a test of r2SCAN's magnetic order (no splitting calculated) predicts that Mn2O3S2Y2 (I-4m2, tetragonal) (remark: not an altermagnet) has a HSE06 mean altermagnetic band splitting of 0.000 eV.
a test of r2SCAN+U's magnetic order (no splitting calculated) gives Cu2O4Si (I-42m, tetragonal) (remark: not an altermagnet) a HSE06 mean altermagnetic band splitting of 0.000 eV.
a test of r2SCAN+U+rVV10's magnetic order (no splitting calculated) predicts that CuO (P42/mmc) (remark: not an altermagnet) has a HSE06 mean altermagnetic band splitting of 0.000 eV.
HSE06 hybrid DFT predicts that nickel(II) stannate (R3c, rhombohedral) has a HSE06 mean altermagnetic band splitting of 0.031 eV.